Calculated properties

compound	space group	system	method	remark	net moment [μB/atom]
VRhAuZn	#119	-	LDA	-	0.29
CuCo2Ni	#119	-	rMS-RPBEl	-	1.07
ScCoC	P42/mmc	spins alternating (100) planes	r2SCAN	doubtful	0.00
Fe3Pd	#59	-	MS-PBEl	-	2.28
HfMnCoRh	#216	+1% [001] uniaxial strain	WC	-	1.25
YTiF6	#225	+1% (110) biaxial strain, out-of-plane dimension fixed	HSE06	-	0.12
Cu3FeSe2S2	#35	-	BEEF-vdW	-	0.38
V2OH2F2	#15	[010]–[001] shear strain: +1.2%	r2SCAN	-	0.57
Fe2Te3 (iron(III) telluride)	#148	-	LDA	-	0.40
Co4Ga3Ge	#166	in the Co4Ga3Sn lattice	PBEsol	-	0.22
FePd5	#65	-	PBEsol	-	0.81
Fe2Co3Ni2	R3m	on the lattice of Ru2Co3Ni2	PBEsol	-	1.62